Calculated properties

vacancy-ordered double perovskite Rb2SeBr6 (space group Fm-3m), +2.4% uniaxial strain along [111], other dimensions held | DFT-r2SCAN | total energy per atom referenced to zero strain: 1.288 meV atom⁻¹ | uniaxial normal stress (compression negative): 0.558 GPa
silicon carbide (SiC) (space group P3m1), under uniaxial strain of -1% in the [11̄00] direction | PET-OMAD-S (machine-learned potential) | total energy per atom referenced to zero strain: 1.402 meV atom⁻¹ | uniaxial normal stress (compression negative): -4.389 GPa
LaMnIn₅ (space group P4/mmm), under biaxial strain of +0.5% in the (100) plane | PET-OMat-S (machine-learned potential) | total energy per atom referenced to zero strain: 0.429 meV atom⁻¹ | average in-plane stress (tensile positive): 0.526 GPa
HfCoGa₂ (space group Cmcm), under biaxial strain of +1% in the (100) plane | PET-OMat-S (machine-learned potential) | total energy per atom referenced to zero strain: 1.572 meV atom⁻¹ | average in-plane stress (tensile positive): 1.652 GPa
MgZn₂O₃ (space group I4̄m2), under biaxial strain of +1% in the (110) plane | DFT-r2SCAN | total energy per atom referenced to zero strain: 0.728 meV atom⁻¹ | average in-plane stress (tensile positive): 0.990 GPa
Ta₅C₃P₂ (space group R3̄m), under uniaxial strain of +3% in the [0001] direction | PET-OMat-S (machine-learned potential) | total energy per atom referenced to zero strain: 5.265 meV atom⁻¹ | uniaxial normal stress (compression negative): 5.080 GPa
Co₂NiGa₃ (space group P4/mmm), biaxially strained by -1.5% in the (001) plane, cell otherwise fixed | MACE-MPA-0 (machine-learned potential) (remark: doubtful: it relaxed to a cell whose proportions differ from the given one's by over 8%) | total energy per atom referenced to zero strain: 6.446 meV atom⁻¹ | average in-plane stress (tensile positive): -5.921 GPa
ordered Ge₀.₇₅Si₀.₂₅ (space group P2₁/m), under biaxial strain of -2% in the (001) plane | DFT (LDA) | total energy per atom referenced to zero strain: 10.41 meV atom⁻¹ | average in-plane stress (tensile positive): -4.031 GPa
orthorhombic antiperovskite Ba₃GeO, under +2.4% shear between [001] and [100] | PET-OMAD-S (machine-learned potential) | total energy per atom referenced to zero strain: 1.258 meV atom⁻¹ | shear stress component: 0.496 GPa
Ti₂W₅ (space group C2/m), under uniaxial strain of +1.6% in the [010] direction | EAM (force field) | total energy per atom referenced to zero strain: 3.600 meV atom⁻¹ | uniaxial normal stress (compression negative): 4.394 GPa
YCo3 (space group R-3m), +2.4% uniaxial strain along [0001] | MACE-MPA-0 (machine-learned potential) | total energy per atom referenced to zero strain: 3.937 meV atom⁻¹ | uniaxial normal stress (compression negative): 3.625 GPa
Fe₁₄CoNi (space group I4/mmm), under biaxial strain of -1% in the (001) plane | MEAM (force field) | total energy per atom referenced to zero strain: 1.502 meV atom⁻¹ | average in-plane stress (tensile positive): -2.035 GPa
Ir₃Pt₂Al₅ (space group P4/mmm), under biaxial strain of -1% in the (001) plane | MACE-MPA-0 (machine-learned potential) | total energy per atom referenced to zero strain: 1.762 meV atom⁻¹ | average in-plane stress (tensile positive): -2.089 GPa
wolframite-type ScTaO4 (space group P2/c), +2.4% uniaxial strain along [010] | DFT-PBEsol | total energy per atom referenced to zero strain: 3.167 meV atom⁻¹ | uniaxial normal stress (compression negative): 3.842 GPa
Cs₂HfF₄Br₂ (space group C2/m), biaxially strained by +3% in the (001) plane, cell otherwise fixed | DFT-PBEsol | total energy per atom referenced to zero strain: 3.648 meV atom⁻¹ | average in-plane stress (tensile positive): 0.826 GPa
MnFe11Ir4 (space group Pm-3m), +1.6% biaxial strain in the (001) plane | PET-OMat-S (machine-learned potential) | total energy per atom referenced to zero strain: 4.625 meV atom⁻¹ | average in-plane stress (tensile positive): 3.613 GPa